Simulation summary

* NbP₂O₇ in P2₁: DFT-r2SCAN root-mean-square displacement of niobium atoms along a at 298 K 0.066 Å, Nb rms displacement from equilibrium along b, ⟨u_b²⟩^(1/2), at 298 K 0.072 Å, root-mean-square displacement of niobium along the c axis at 298 K 0.074 Å, root-mean-square displacement of phosphorus atoms along a at 298 K 0.076 Å, P rms displacement from equilibrium along b, ⟨u_b²⟩^(1/2), at 298 K 0.082 Å, root-mean-square displacement of phosphorus along the c axis at 298 K 0.084 Å